Calculated properties

Crystal  Space group  System  Functional  Remark  Result
standard-density a-SiO2 network prepared by the bond-switch technique  -  reaction Si-O + H2 → Si-H + H-O of one molecule with one Si-O bond, average of 3 typical bonds  PBE0-D3(BJ) on r2SCAN+rVV10 geometries  barely checked against measurements; the glass is a bond-switching model; probably about 0.2 eV too low, to judge by coupled cluster on molecules  relative TS energy ΔETS (w.r.t. the gas-phase reactant and guest-free glass) 2.63 eV; activation energy relative to the molecule's lowest-energy state next to the bond 2.67 eV
aminated m-HfO2(001) with 3.8 bridging NH2/nm² and 3.8 bridging OH/nm²  -  surface Hf atom (bonded to 5 O and N, and to Cl of the adsorbate; 1.2 Å below the adsorbate-free surface's top heavy atom) beside intact adsorbed MoO2Cl2, surface coverage 0.95 nm⁻²  r2SCAN on r2SCAN+rVV10 geometries  the surface is metastable, as it has a lower form  Hf Bader charge (ground state) 2.61 e; Bader charge on core-ionised Hf, counting the hole's positive charge 2.73 e
α-aluminum oxide  R-3c, #167  yttrium at the aluminum position neighboring zinc at the aluminum position (Y_Al–Zn_Al), charge +2, spin 3/2, about C1 symmetry, nucleus: O with 3 Al at 1.90 to 1.96 Å, 2.81 Å from the atom with the most spin  PBEsol on HSE06 geometries  the ground state is unsure  isotropic ¹⁷O hyperfine constant A_iso -9.41 MHz; A_dip(¹⁷O) (A∥ = A_iso + 2A_dip) -27.6 MHz; ¹⁷O quadrupole coupling constant -7.46 MHz; atomic spin population (Voronoi partitioning) 0.531 electrons